{"compound": "S + Lu system (two neutral atoms in free space)", "system": "lowest-lying state found, unrestricted orbitals", "method": "scalar-relativistic r²SCAN", "total spin squared ⟨S²⟩ at an interatomic distance of 1.2 Å": 1.05, "total spin squared ⟨S²⟩ at an interatomic distance of 1.3 Å": 0.75, "total spin squared ⟨S²⟩ at an interatomic distance of 1.4 Å": 0.76, "total spin squared ⟨S²⟩ at an interatomic distance of 1.5 Å": 0.76, "total spin squared ⟨S²⟩ at an interatomic distance of 1.6 Å": 0.75, "total spin squared ⟨S²⟩ at an interatomic distance of 1.8 Å": 0.75}
{"compound": "Tc + Lu system (two neutral atoms in free space)", "system": "lowest-lying state found, unrestricted orbitals", "method": "scalar-relativistic r²SCAN", "total spin squared ⟨S²⟩ at an interatomic distance of 0.8 Å": 0.00, "total spin squared ⟨S²⟩ at an interatomic distance of 0.9 Å": 0.00, "total spin squared ⟨S²⟩ at an interatomic distance of 1 Å": 0.00, "total spin squared ⟨S²⟩ at an interatomic distance of 1.1 Å": 0.00, "total spin squared ⟨S²⟩ at an interatomic distance of 1.2 Å": 0.00, "total spin squared ⟨S²⟩ at an interatomic distance of 1.3 Å": 0.00}
{"compound": "Ir + Hg system (two neutral atoms in free space)", "system": "lowest-lying state found, unrestricted orbitals", "method": "scalar-relativistic r²SCAN", "total spin squared ⟨S²⟩ at an interatomic distance of 0.45 Å": 1.78, "total spin squared ⟨S²⟩ at an interatomic distance of 0.5 Å": 0.75, "total spin squared ⟨S²⟩ at an interatomic distance of 0.6 Å": 0.75, "total spin squared ⟨S²⟩ at an interatomic distance of 0.7 Å": 0.76, "total spin squared ⟨S²⟩ at an interatomic distance of 0.8 Å": 0.76, "total spin squared ⟨S²⟩ at an interatomic distance of 0.9 Å": 0.76}
{"compound": "Na + Sr system (two neutral atoms in free space)", "system": "lowest-lying state found, unrestricted orbitals", "method": "scalar-relativistic r²SCAN", "total spin squared ⟨S²⟩ at an interatomic distance of 3 Å": 0.78, "total spin squared ⟨S²⟩ at an interatomic distance of 3.25 Å": 0.78, "total spin squared ⟨S²⟩ at an interatomic distance of 3.5 Å": 0.79}
{"compound": "Mg + Mn system (two neutral atoms in free space)", "system": "lowest-lying state found, unrestricted orbitals", "method": "scalar-relativistic r²SCAN", "total spin squared ⟨S²⟩ at an interatomic distance of 0.45 Å": 0.77, "total spin squared ⟨S²⟩ at an interatomic distance of 0.5 Å": 0.77, "total spin squared ⟨S²⟩ at an interatomic distance of 0.6 Å": 0.76, "total spin squared ⟨S²⟩ at an interatomic distance of 0.7 Å": 0.77, "total spin squared ⟨S²⟩ at an interatomic distance of 0.8 Å": 0.91, "total spin squared ⟨S²⟩ at an interatomic distance of 0.9 Å": 1.00}
{"compound": "Be + V system (two neutral atoms in free space)", "system": "lowest-lying state found, unrestricted orbitals", "method": "scalar-relativistic r²SCAN", "total spin squared ⟨S²⟩ at an interatomic distance of 1.3 Å": 3.92, "total spin squared ⟨S²⟩ at an interatomic distance of 1.4 Å": 3.97, "total spin squared ⟨S²⟩ at an interatomic distance of 1.5 Å": 8.99, "total spin squared ⟨S²⟩ at an interatomic distance of 1.6 Å": 9.02, "total spin squared ⟨S²⟩ at an interatomic distance of 1.8 Å": 9.06, "total spin squared ⟨S²⟩ at an interatomic distance of 2 Å": 8.77}
{"compound": "Ne + La system (two neutral atoms in free space)", "system": "lowest-lying state found, unrestricted orbitals", "method": "scalar-relativistic r²SCAN", "total spin squared ⟨S²⟩ at an interatomic distance of 1.1 Å": 1.42, "total spin squared ⟨S²⟩ at an interatomic distance of 1.2 Å": 1.37, "total spin squared ⟨S²⟩ at an interatomic distance of 1.3 Å": 1.30, "total spin squared ⟨S²⟩ at an interatomic distance of 1.4 Å": 1.24, "total spin squared ⟨S²⟩ at an interatomic distance of 1.5 Å": 1.22, "total spin squared ⟨S²⟩ at an interatomic distance of 1.6 Å": 1.22}
{"compound": "He + Kr system (two neutral atoms in free space)", "system": "lowest-lying state found, unrestricted orbitals", "method": "scalar-relativistic r²SCAN", "total spin squared ⟨S²⟩ at an interatomic distance of 0.7 Å": 0.00, "total spin squared ⟨S²⟩ at an interatomic distance of 0.8 Å": 0.14, "total spin squared ⟨S²⟩ at an interatomic distance of 0.9 Å": 0.30, "total spin squared ⟨S²⟩ at an interatomic distance of 1 Å": 0.00, "total spin squared ⟨S²⟩ at an interatomic distance of 1.1 Å": 0.00, "total spin squared ⟨S²⟩ at an interatomic distance of 1.2 Å": 0.00}
{"compound": "O + Ba system (two neutral atoms in free space)", "system": "lowest-lying state found, unrestricted orbitals", "method": "scalar-relativistic r²SCAN", "total spin squared ⟨S²⟩ at an interatomic distance of 1.1 Å": 0.00, "total spin squared ⟨S²⟩ at an interatomic distance of 1.2 Å": 0.00, "total spin squared ⟨S²⟩ at an interatomic distance of 1.3 Å": 0.00, "total spin squared ⟨S²⟩ at an interatomic distance of 1.4 Å": 0.00, "total spin squared ⟨S²⟩ at an interatomic distance of 1.5 Å": 0.00, "total spin squared ⟨S²⟩ at an interatomic distance of 1.6 Å": 0.00}
{"compound": "Mo + Cs system (two neutral atoms in free space)", "system": "lowest-lying state found, unrestricted orbitals", "method": "scalar-relativistic r²SCAN", "total spin squared ⟨S²⟩ at an interatomic distance of 0.8 Å": 0.76, "total spin squared ⟨S²⟩ at an interatomic distance of 0.9 Å": 0.77, "total spin squared ⟨S²⟩ at an interatomic distance of 1 Å": 0.76, "total spin squared ⟨S²⟩ at an interatomic distance of 1.1 Å": 0.76, "total spin squared ⟨S²⟩ at an interatomic distance of 1.2 Å": 3.76, "total spin squared ⟨S²⟩ at an interatomic distance of 1.3 Å": 3.76}
{"compound": "isolated system of two neutral potassium atoms", "system": "lowest-lying state found, unrestricted orbitals", "method": "scalar-relativistic r²SCAN", "total spin squared ⟨S²⟩ at an interatomic distance of 0.5 Å": 1.52, "total spin squared ⟨S²⟩ at an interatomic distance of 0.6 Å": 1.81, "total spin squared ⟨S²⟩ at an interatomic distance of 0.7 Å": 0.00, "total spin squared ⟨S²⟩ at an interatomic distance of 0.8 Å": 6.00, "total spin squared ⟨S²⟩ at an interatomic distance of 0.9 Å": 6.00, "total spin squared ⟨S²⟩ at an interatomic distance of 1 Å": 2.35}
{"compound": "Ti + Ta system (two neutral atoms in free space)", "system": "lowest-lying state found, unrestricted orbitals", "method": "scalar-relativistic r²SCAN", "total spin squared ⟨S²⟩ at an interatomic distance of 0.3 Å": 0.76, "total spin squared ⟨S²⟩ at an interatomic distance of 0.35 Å": 0.76, "total spin squared ⟨S²⟩ at an interatomic distance of 0.4 Å": 0.76, "total spin squared ⟨S²⟩ at an interatomic distance of 0.45 Å": 0.76, "total spin squared ⟨S²⟩ at an interatomic distance of 0.5 Å": 0.76, "total spin squared ⟨S²⟩ at an interatomic distance of 0.6 Å": 0.76}
{"compound": "Mn + Se system (two neutral atoms in free space)", "system": "lowest-lying state found, unrestricted orbitals", "method": "scalar-relativistic r²SCAN", "total spin squared ⟨S²⟩ at an interatomic distance of 1.2 Å": 8.76, "total spin squared ⟨S²⟩ at an interatomic distance of 1.3 Å": 8.76, "total spin squared ⟨S²⟩ at an interatomic distance of 1.4 Å": 8.77, "total spin squared ⟨S²⟩ at an interatomic distance of 1.5 Å": 8.78, "total spin squared ⟨S²⟩ at an interatomic distance of 1.6 Å": 8.79, "total spin squared ⟨S²⟩ at an interatomic distance of 1.8 Å": 8.82}
{"compound": "H + Re system (two neutral atoms in free space)", "system": "lowest-lying state found, unrestricted orbitals", "method": "scalar-relativistic r²SCAN", "total spin squared ⟨S²⟩ at an interatomic distance of 0.7 Å": 6.03, "total spin squared ⟨S²⟩ at an interatomic distance of 0.8 Å": 6.03, "total spin squared ⟨S²⟩ at an interatomic distance of 0.9 Å": 6.03, "total spin squared ⟨S²⟩ at an interatomic distance of 1 Å": 6.03, "total spin squared ⟨S²⟩ at an interatomic distance of 1.1 Å": 6.03, "total spin squared ⟨S²⟩ at an interatomic distance of 1.2 Å": 6.03}
{"compound": "K + Tc system (two neutral atoms in free space)", "system": "lowest-lying state found, unrestricted orbitals", "method": "scalar-relativistic r²SCAN", "total spin squared ⟨S²⟩ at an interatomic distance of 0.25 Å": 2.15, "total spin squared ⟨S²⟩ at an interatomic distance of 0.3 Å": 6.01, "total spin squared ⟨S²⟩ at an interatomic distance of 0.35 Å": 6.00, "total spin squared ⟨S²⟩ at an interatomic distance of 0.4 Å": 2.02, "total spin squared ⟨S²⟩ at an interatomic distance of 0.45 Å": 0.00, "total spin squared ⟨S²⟩ at an interatomic distance of 0.5 Å": 0.00}
{"compound": "V + Ir system (two neutral atoms in free space)", "system": "lowest-lying state found, unrestricted orbitals", "method": "scalar-relativistic r²SCAN", "total spin squared ⟨S²⟩ at an interatomic distance of 0.3 Å": 6.02, "total spin squared ⟨S²⟩ at an interatomic distance of 0.35 Å": 2.01, "total spin squared ⟨S²⟩ at an interatomic distance of 0.4 Å": 0.00, "total spin squared ⟨S²⟩ at an interatomic distance of 0.45 Å": 2.00, "total spin squared ⟨S²⟩ at an interatomic distance of 0.5 Å": 6.01, "total spin squared ⟨S²⟩ at an interatomic distance of 0.6 Å": 6.01}
{"compound": "Mg + Cs system (two neutral atoms in free space)", "system": "lowest-lying state found, unrestricted orbitals", "method": "scalar-relativistic r²SCAN", "total spin squared ⟨S²⟩ at an interatomic distance of 0.2 Å": 0.75, "total spin squared ⟨S²⟩ at an interatomic distance of 0.25 Å": 0.75, "total spin squared ⟨S²⟩ at an interatomic distance of 0.3 Å": 0.75, "total spin squared ⟨S²⟩ at an interatomic distance of 0.35 Å": 0.75, "total spin squared ⟨S²⟩ at an interatomic distance of 0.4 Å": 0.76, "total spin squared ⟨S²⟩ at an interatomic distance of 0.45 Å": 3.76}
{"compound": "In + Bi system (two neutral atoms in free space)", "system": "lowest-lying state found, unrestricted orbitals", "method": "scalar-relativistic r²SCAN", "total spin squared ⟨S²⟩ at an interatomic distance of 0.4 Å": 2.00, "total spin squared ⟨S²⟩ at an interatomic distance of 0.45 Å": 1.00, "total spin squared ⟨S²⟩ at an interatomic distance of 0.5 Å": 1.00, "total spin squared ⟨S²⟩ at an interatomic distance of 0.6 Å": 6.01, "total spin squared ⟨S²⟩ at an interatomic distance of 0.7 Å": 2.01, "total spin squared ⟨S²⟩ at an interatomic distance of 0.8 Å": 2.01}
{"compound": "Si + Sr system (two neutral atoms in free space)", "system": "lowest-lying state found, unrestricted orbitals", "method": "scalar-relativistic r²SCAN", "total spin squared ⟨S²⟩ at an interatomic distance of 1.1 Å": 0.00, "total spin squared ⟨S²⟩ at an interatomic distance of 1.2 Å": 0.00, "total spin squared ⟨S²⟩ at an interatomic distance of 1.3 Å": 0.00, "total spin squared ⟨S²⟩ at an interatomic distance of 1.4 Å": 0.00, "total spin squared ⟨S²⟩ at an interatomic distance of 1.5 Å": 0.00, "total spin squared ⟨S²⟩ at an interatomic distance of 1.6 Å": 0.00}
{"compound": "V + Nb system (two neutral atoms in free space)", "system": "lowest-lying state found, unrestricted orbitals", "method": "scalar-relativistic r²SCAN", "total spin squared ⟨S²⟩ at an interatomic distance of 0.6 Å": 0.00, "total spin squared ⟨S²⟩ at an interatomic distance of 0.7 Å": 0.00, "total spin squared ⟨S²⟩ at an interatomic distance of 0.8 Å": 0.01, "total spin squared ⟨S²⟩ at an interatomic distance of 0.9 Å": 0.00, "total spin squared ⟨S²⟩ at an interatomic distance of 1 Å": 0.00, "total spin squared ⟨S²⟩ at an interatomic distance of 1.1 Å": 0.00}
{"compound": "an isolated pair of neutral Br and I atoms", "system": "lowest electronic state found, spin-unrestricted", "method": "scalar-relativistic r²SCAN", "total spin squared ⟨S²⟩ at an interatomic distance of 0.7 Å": 0.00, "total spin squared ⟨S²⟩ at an interatomic distance of 0.8 Å": 0.00, "total spin squared ⟨S²⟩ at an interatomic distance of 0.9 Å": 0.00, "total spin squared ⟨S²⟩ at an interatomic distance of 1 Å": 0.00, "total spin squared ⟨S²⟩ at an interatomic distance of 1.1 Å": 0.00, "total spin squared ⟨S²⟩ at an interatomic distance of 1.2 Å": 0.00}
{"compound": "Li + Co system (two neutral atoms in free space)", "system": "lowest-lying state found, unrestricted orbitals", "method": "scalar-relativistic r²SCAN", "total spin squared ⟨S²⟩ at an interatomic distance of 0.7 Å": 0.00, "total spin squared ⟨S²⟩ at an interatomic distance of 0.8 Å": 0.00, "total spin squared ⟨S²⟩ at an interatomic distance of 0.9 Å": 0.00, "total spin squared ⟨S²⟩ at an interatomic distance of 1 Å": 2.04, "total spin squared ⟨S²⟩ at an interatomic distance of 1.1 Å": 2.06, "total spin squared ⟨S²⟩ at an interatomic distance of 1.2 Å": 2.07}
{"compound": "Sr + Ba system (two neutral atoms in free space)", "system": "lowest-lying state found, unrestricted orbitals", "method": "scalar-relativistic r²SCAN", "total spin squared ⟨S²⟩ at an interatomic distance of 1.4 Å": 6.01, "total spin squared ⟨S²⟩ at an interatomic distance of 1.5 Å": 1.00, "total spin squared ⟨S²⟩ at an interatomic distance of 1.6 Å": 1.00, "total spin squared ⟨S²⟩ at an interatomic distance of 1.8 Å": 2.10, "total spin squared ⟨S²⟩ at an interatomic distance of 2 Å": 2.01, "total spin squared ⟨S²⟩ at an interatomic distance of 2.2 Å": 2.02}
{"compound": "an isolated pair of neutral F and Re atoms", "system": "lowest electronic state found, spin-unrestricted", "method": "scalar-relativistic r²SCAN", "total spin squared ⟨S²⟩ at an interatomic distance of 0.5 Å": 2.01, "total spin squared ⟨S²⟩ at an interatomic distance of 0.6 Å": 2.01, "total spin squared ⟨S²⟩ at an interatomic distance of 0.7 Å": 0.00, "total spin squared ⟨S²⟩ at an interatomic distance of 0.8 Å": 0.00, "total spin squared ⟨S²⟩ at an interatomic distance of 0.9 Å": 0.00, "total spin squared ⟨S²⟩ at an interatomic distance of 1 Å": 0.00}
{"compound": "N + In system (two neutral atoms in free space)", "system": "lowest-lying state found, unrestricted orbitals", "method": "scalar-relativistic r²SCAN", "total spin squared ⟨S²⟩ at an interatomic distance of 0.15 Å": 0.00, "total spin squared ⟨S²⟩ at an interatomic distance of 0.2 Å": 0.00, "total spin squared ⟨S²⟩ at an interatomic distance of 0.25 Å": 0.00, "total spin squared ⟨S²⟩ at an interatomic distance of 0.3 Å": 0.00, "total spin squared ⟨S²⟩ at an interatomic distance of 0.35 Å": 0.00, "total spin squared ⟨S²⟩ at an interatomic distance of 0.4 Å": 0.00}
{"compound": "an isolated pair of neutral Ne and Br atoms", "system": "lowest electronic state found, spin-unrestricted", "method": "scalar-relativistic r²SCAN", "total spin squared ⟨S²⟩ at an interatomic distance of 1 Å": 0.75, "total spin squared ⟨S²⟩ at an interatomic distance of 1.1 Å": 0.75, "total spin squared ⟨S²⟩ at an interatomic distance of 1.2 Å": 0.75, "total spin squared ⟨S²⟩ at an interatomic distance of 1.3 Å": 0.75, "total spin squared ⟨S²⟩ at an interatomic distance of 1.4 Å": 0.75, "total spin squared ⟨S²⟩ at an interatomic distance of 1.5 Å": 0.75}
{"compound": "He + Lu system (two neutral atoms in free space)", "system": "lowest-lying state found, unrestricted orbitals", "method": "scalar-relativistic r²SCAN", "total spin squared ⟨S²⟩ at an interatomic distance of 1.4 Å": 0.87, "total spin squared ⟨S²⟩ at an interatomic distance of 1.5 Å": 0.88, "total spin squared ⟨S²⟩ at an interatomic distance of 1.6 Å": 0.89, "total spin squared ⟨S²⟩ at an interatomic distance of 1.8 Å": 0.90, "total spin squared ⟨S²⟩ at an interatomic distance of 2 Å": 0.91, "total spin squared ⟨S²⟩ at an interatomic distance of 2.2 Å": 0.91}
{"compound": "Ga + Kr system (two neutral atoms in free space)", "system": "lowest-lying state found, unrestricted orbitals", "method": "scalar-relativistic r²SCAN", "total spin squared ⟨S²⟩ at an interatomic distance of 2 Å": 0.76, "total spin squared ⟨S²⟩ at an interatomic distance of 2.2 Å": 0.76, "total spin squared ⟨S²⟩ at an interatomic distance of 2.4 Å": 0.76, "total spin squared ⟨S²⟩ at an interatomic distance of 2.6 Å": 0.76, "total spin squared ⟨S²⟩ at an interatomic distance of 2.8 Å": 0.76, "total spin squared ⟨S²⟩ at an interatomic distance of 3 Å": 0.76}
{"compound": "H + C system (two neutral atoms in free space)", "system": "lowest-lying state found, unrestricted orbitals", "method": "scalar-relativistic r²SCAN", "total spin squared ⟨S²⟩ at an interatomic distance of 0.25 Å": 3.75, "total spin squared ⟨S²⟩ at an interatomic distance of 0.3 Å": 3.75, "total spin squared ⟨S²⟩ at an interatomic distance of 0.35 Å": 3.75, "total spin squared ⟨S²⟩ at an interatomic distance of 0.4 Å": 3.75, "total spin squared ⟨S²⟩ at an interatomic distance of 0.45 Å": 3.75, "total spin squared ⟨S²⟩ at an interatomic distance of 0.5 Å": 3.75}
{"compound": "an isolated pair of neutral Zr and Sb atoms", "system": "lowest electronic state found, spin-unrestricted", "method": "scalar-relativistic r²SCAN", "total spin squared ⟨S²⟩ at an interatomic distance of 1.4 Å": 3.77, "total spin squared ⟨S²⟩ at an interatomic distance of 1.5 Å": 3.77, "total spin squared ⟨S²⟩ at an interatomic distance of 1.6 Å": 3.76, "total spin squared ⟨S²⟩ at an interatomic distance of 1.8 Å": 3.77, "total spin squared ⟨S²⟩ at an interatomic distance of 2 Å": 0.76, "total spin squared ⟨S²⟩ at an interatomic distance of 2.2 Å": 0.76}
{"compound": "Fe + Co system (two neutral atoms in free space)", "system": "lowest-lying state found, unrestricted orbitals", "method": "scalar-relativistic r²SCAN", "total spin squared ⟨S²⟩ at an interatomic distance of 2 Å": 15.9}
{"compound": "N + Ta system (two neutral atoms in free space)", "system": "lowest-lying state found, unrestricted orbitals", "method": "scalar-relativistic r²SCAN", "total spin squared ⟨S²⟩ at an interatomic distance of 1.1 Å": 2.01, "total spin squared ⟨S²⟩ at an interatomic distance of 1.2 Å": 2.01, "total spin squared ⟨S²⟩ at an interatomic distance of 1.3 Å": 0.80, "total spin squared ⟨S²⟩ at an interatomic distance of 1.4 Å": 0.77, "total spin squared ⟨S²⟩ at an interatomic distance of 1.5 Å": 0.76}